{"compound": "gas-phase dissociative ionization e⁻ + GeMe2(OH)2 → GeMe(OH)2 + CH3⁺ + 2 e⁻", "method": "B2GP-PLYP-D3(BJ)//ωB97X-D3(BJ)", "remark": "not checked against measurements", "thermochemical threshold at 0 K [eV]": 13.16}
{"compound": "RuF₃⁺ + Cl + 2e⁻ channel in electron ionization of gaseous RuF₃Cl", "method": "r2SCAN-D4//ωB97X-D3(BJ)", "remark": "not checked against measurements; a ground state's spin is unsure", "thermochemical threshold at 0 K [eV]": 13.26}
{"compound": "gas-phase ion-pair formation e⁻ + Ti(NH2)(NMe2)2 → Ti(NH2)(NMe2)⁺ + NMe2⁻ + e⁻", "method": "ωB97M-V//ωB97X-D3(BJ)", "remark": "not checked against measurements", "thermochemical threshold at 0 K [eV]": 9.05}
{"compound": "the gas-phase dissociative ionization e⁻ + Ni(OAc)2 → Ni(OAc) + OAc⁺ (rearranged) + 2 e⁻", "method": "B2GP-PLYP-D3(BJ)//ωB97X-D3(BJ)", "remark": "not checked against measurements; a ground state's spin is unsure", "thermochemical threshold at 0 K [eV]": 11.37}
{"compound": "gas-phase dissociative electron attachment e⁻ + BMe2Et → BMeEt + CH3⁻", "method": "r2SCAN-D4//ωB97X-D3(BJ)", "remark": "not checked against measurements", "thermochemical threshold at 0 K [eV]": 4.19}
{"compound": "gas-phase dissociative electron attachment e⁻ + AgMe → Ag⁻ + CH3", "method": "ωB97M-V//ωB97X-D3(BJ)", "remark": "not checked against measurements", "thermochemical threshold at 0 K [eV]": 0.78}
{"compound": "gas-phase DEA reaction MoOCl + e⁻ → MoCl + O⁻", "method": "CCSD(T)//ωB97X-D3(BJ)", "remark": "not checked against measurements; some of this molecule's thresholds have a large triples correction", "thermochemical threshold at 0 K [eV]": 4.97}
{"compound": "the gas-phase dissociative ionization e⁻ + W(CO)5(NH3) → W(CO)4(NH3) + CO⁺ + 2 e⁻", "method": "ωB97M-V//ωB97X-D3(BJ)", "remark": "not checked against measurements", "thermochemical threshold at 0 K [eV]": 15.92}